Simulation summary

missing oxygen atom near the interface of o-Hf₀.₅Zr₀.₅O₂(100) on a-Al₂O₃, 0.7 Å deep in the a-Al₂O₃ layer measured from interface 1, bonded to 2 Al and 1 Hf by DFT-r2SCAN (remark: one site in one model; a lower structure may be missing; the same calculation in HSE06 missed its lab check) => transition level above valence band of orthorhombic Hf0.5Zr0.5O2 (+2/+1) 3.60 eV
interstitial O near the orthorhombic Hf₀.₅Zr₀.₅O₂(100)/amorphous SiO₂ interface, d = 0.8 Å into a-SiO₂ (interface 2), coordination 1 O + 1 Si for charge +2 and 1 Hf + 2 Si for charge -2 by TASK (remark: one site in one model; the same calculation in HSE06 missed its lab check) => transition level above valence band of orthorhombic Hf0.5Zr0.5O2 (+1/0) 0.97 eV